* La2Cu2I (P-6m2): phonons alone in PBEsol, at 300 K electron mean free path at room temperature 2.8 nm
* SrPtSi3 (I4mm): phonons alone in PBEsol, at 300 K electron mean free path at room temperature 8.6 nm
* Li<sub>2</sub>BeSi (P6<sub>3</sub>/mmc): phonons alone in PBEsol, at 300 K electron mean free path at room temperature 22.9 nm
* Li<sub>5</sub>MgSi<sub>2</sub> (P-4m2): phonons alone in PBEsol, at 300 K electron mean free path at room temperature 12.7 nm
* La<sub>3</sub>SiCl<sub>3</sub> (Pm-3m): phonons alone in PBEsol, at 300 K electron mean free path at room temperature 6.4 nm
* Heusler Cu<sub>2</sub>ZrAl: phonons alone in PBEsol, at 300 K electron mean free path at room temperature 7.1 nm
* La<sub>3</sub>GaCl<sub>3</sub> (Pm-3m): phonons alone in PBEsol, at 300 K electron mean free path at room temperature 16.3 nm
* Sc2NCl (P63/mmc): phonons alone in PBEsol, at 300 K electron mean free path at room temperature 13.3 nm
* Lu<sub>2</sub>Ni<sub>2</sub>Sn (Immm): phonons alone in r2SCAN, at 300 K electron mean free path at room temperature 5.6 nm
* Sc<sub>3</sub>InO (Pm-3m): phonons alone in PBEsol, at 300 K electron mean free path at room temperature 5.8 nm
* ordered PdHg<sub>0.5</sub>Zn<sub>0.5</sub> (P4/mmm): phonons alone in PBEsol, at 300 K electron mean free path at room temperature 30.1 nm
* K<sub>2</sub>Cd<sub>2</sub>SnP (P4mm): phonons alone in PBEsol, at 300 K electron mean free path at room temperature 13.0 nm
* CrB-type zirconium monosilicide: phonons alone in PBEsol, at 300 K electron mean free path at room temperature 20.1 nm
* Zr3TaCN3 (P4/mmm): phonons alone in PBEsol, at 300 K electron mean free path at room temperature 5.2 nm
* rock-salt ScSe (Fm-3m): phonons alone in PBEsol, at 300 K electron mean free path at room temperature 2.3 nm
* BaAu<sub>2</sub>H (Imm2): phonons alone in r2SCAN, at 300 K electron mean free path at room temperature 14.7 nm
* Hf<sub>2</sub>InB<sub>2</sub> (P6<sub>3</sub>/mmc): phonons alone in PBEsol, at 300 K electron mean free path at room temperature 12.9 nm
* LiNbB<sub>4</sub> (P6/mmm): phonons alone in PBEsol, at 300 K electron mean free path at room temperature 34.9 nm
* LiBaSnGe (Cmcm): phonons alone in PBEsol, at 300 K electron mean free path at room temperature 4.7 nm
* PbNbSe<sub>2</sub> (P-6m2): phonons alone in r2SCAN, at 300 K electron mean free path at room temperature 6.7 nm
* SrPt<sub>3</sub>Al<sub>2</sub> (P6/mmm): phonons alone in PBEsol, at 300 K electron mean free path at room temperature 15.8 nm
* Li4Mg2GaAl (P-4m2): phonons alone in PBEsol, at 300 K electron mean free path at room temperature 14.2 nm
* lanthanum nickel dicarbide (Amm2): phonons alone in r2SCAN, at 300 K electron mean free path at room temperature 2.4 nm
* Re<sub>2</sub>Zn (P6<sub>3</sub>/mmc): phonons alone in PBEsol, at 300 K electron mean free path at room temperature 8.6 nm
* LuMgNiIn<sub>4</sub> (P4/mmm): phonons alone in PBEsol, at 300 K electron mean free path at room temperature 14.8 nm
* Zr<sub>2</sub>InN MAX phase: phonons alone in PBEsol, at 300 K electron mean free path at room temperature 7.8 nm
* CaOs2Si2 (I4/mmm): phonons alone in PBEsol, at 300 K electron mean free path at room temperature 8.3 nm
* Ti<sub>3</sub>Mo<sub>2</sub>Zn (P-3m1): phonons alone in r2SCAN, at 300 K electron mean free path at room temperature 2.9 nm
* ReBe<sub>2</sub> (Fd-3m): phonons alone in PBEsol, at 300 K electron mean free path at room temperature 7.4 nm
* CaNi<sub>2</sub>As<sub>2</sub> (I4/mmm): phonons alone in PBEsol, at 300 K electron mean free path at room temperature 5.4 nm
* Mg<sub>4</sub>HgIn (Amm2): phonons alone in PBEsol, at 300 K electron mean free path at room temperature 12.7 nm
* IrSn<sub>2</sub> (Fm-3m): phonons alone in r2SCAN, at 300 K electron mean free path at room temperature 8.5 nm